Compound  Space group  Method  Density of electronic states g(E) within roughly 0.2 eV on either side of the Fermi level [states/eV per atom]  avg. Fermi velocity vF [10⁵ m/s]  Arithmetic mean of the Voigt and Reuss shear moduli [GPa]  VRH Young's modulus [GPa]  Stiffness matrix element C11 [GPa]  Stiffness matrix element C12 [GPa]
Pd2CuSn  P4/mmm  HSEsol  0.312  8.376  56.11  151.4  215.2  135.2